DFT results

RPBE//rev-vdW-DF2 run on loss of N(CH₃)₃ from surface-bound AlH(N(CH₃)₃), giving AlH* + N(CH₃)₃*, on Al/Ir-terminated IrAl(110) (remark: this method puts whole depositions too far uphill; a bond is so stretched that an adsorbate may be little more than its pieces) finished: reaction energy for separately adsorbed reactants and products = 0.42 eV
ωB97M-V/C-PCM//B3LYP-D4 with no outer waters and a literature proton hydration energy run on aqueous-phase deprotonation step [Hf(OH)₄(H₂O)₂] → [Hf(OH)₅(H₂O)]⁻ + H⁺ (remark: the same calculation in ωB97M-V/SMD missed its lab check) finished: dissociation constant (pKa, 25 °C) = 7.8
ωB97X-D3(BJ) run on gaseous Mo(CO)2(N2)⁺, quartet, cation of: dicarbonyl(dinitrogen)molybdenum (remark: a ground state's spin is unsure) finished: shortest centre–ligand Mo–C bond distance = 2.017 Å, maximum centre-to-ligand Mo–C distance = 2.081 Å, centre-to-ligand Mo–N distance = 2.221 Å, C–Mo–C angle = 88 °, smallest ∠(C–Mo–N) = 94 °, largest C–Mo–N bond angle = 178 °
ωB97M-V/SMD//B3LYP-D4 run on transition state in the aqueous cleavage of the Si-Si bond of SiH2(SiH3)-SiH3 (a cluster model of silicon) by H3PO4, 3 further explicit waters, etchant at 1 mol/L, direct path with no adduct; at this point: Si-O forms, Si-Si breaks and 2 H transfers finished: Wiberg bond order between the central Si and the leaving Si = 0.13, IAO partial charge of the central Si = 0.76 e, IAO atomic charge on the departing Si atom = -0.18 e, Wiberg index of the developing Si···O bond = 0.59
ωB97M(2)//PBE0-D3(BJ) run on the gas-phase reaction Mo(thd)3 + NH3 → Mo(NH2)(thd)2 + Hthd, thd: 2,2,6,6-tetramethyl-3,5-heptanedionato (remark: not checked against measurements) finished: heat of reaction at 298 K (ΔH, negative if exothermic) = 176.3 kJ/mol
r2SCAN run on amorphous InGaZnO4 (cooled at 3 K/ps), O atom (bonded to 3 Ga; 2.78 Å from the defect) at interstitial H (charge -1; as a hydroxyl; nearest metals Ga at 2.4 Å, Ga at 2.5 Å, Zn at 2.5 Å, Ga at 2.6 Å and In at 2.7 Å) (remark: such values missed their lab check; a learned potential made the glass; metals trap two of the electrons, and in HSE06 such forms are almost never as stable as charge +1; includes a lasting rearrangement of the glass) finished: ¹⁷O QCC (C_Q) = 6.33 MHz, electric field gradient asymmetry parameter = 0.17
PBEsol run on wurtzite AlN with Mg on 4.17% of the cation sites and O on 4.17% of the anion sites, stress-free, one quasi-random Al46Mg2N46O2 cell (remark: the same calculation in r2SCAN+rVV10 missed its lab check) finished: basal-plane high-frequency permittivity ε∞,11, 3 ∥ c = 4.49, ion-clamped dielectric constant parallel to c = 4.71
RPBE ΔSCF on r²SCAN+rVV10 geometries run on clean Co(0001) surface, Cl atom (in Cl2MoO; bonded to Mo, and to Co of the surface) of the adsorbed product of the step MoO2Cl2 → MoOCl2* + O*, adsorbed at a surface density of 1.19 × 10¹⁴ per cm² (remark: not checked against measurements; the product may have lower forms) finished: Cl 2p3/2 core-electron binding energy shift (ΔCEBE) relative to Cl bound to Mo in an isolated MoO₂Cl₂ molecule once the adsorbate-free substrate's work function is added = -2.87 eV
rev-vdW-DF2//r²SCAN+rVV10 run on non-crystalline SiO₂ with 4.1 surface OH groups per square nanometer, reaction [C2H3O2]* + HfCp2Me2 → Me* + [C2H3O2]Hf(C5H5)2Me (HfCp2Me2 = bis(cyclopentadienyl)dimethylhafnium) at a full inhibitor layer of acetic acid (bound by AcOH + OH* → C2H3O2* + H2O; 3.4 per nm²), less one molecule per cell,, in-plane cell area 1.45 nm² (remark: not checked against measurements; from a constrained structure, not a true saddle; one patch of a glass that a learned potential made; the slab has a lower form; the true top may be higher) finished: TS energy relative to separated reactants = 1.07 eV, energy barrier with respect to the adsorbed state = 1.77 eV
r²SCAN+rVV10 run on clean Ru(0001) surface, reaction HCOOH → CHO2* + H* (by C-H scission), in-plane cell area 1.01 nm² (remark: this method missed its lab check on barriers; a lower path may exist; the saddle may be that of another motion) finished: energy barrier with respect to the adsorbed state = 0.25 eV, TS energy relative to separated reactants = -0.76 eV
r2SCAN run on 4H-carborundum, C–C complex (Cᵢ–Cᵢ), 4H polytype, charge 0, on the C site with 4 Si at 1.88 to 1.90 Å, atom: C with 2 C at 1.35 to 1.45 Å and 2 Si at 1.75 to 2.16 Å, part of the defect finished: ground-state Bader charge of C = -0.81 e
PBEsol on HSE06 geometries run on zinc-blende GaP (space group F-43m), vacancy of Ga, charge -2, spin 1/2, about C3v symmetry, nucleus: Ga with 4 P at 2.36 to 2.37 Å, 4.5 Å from the atom with the most spin, mean of 3 alike finished: Voronoi spin population of the atom = 0.000 electrons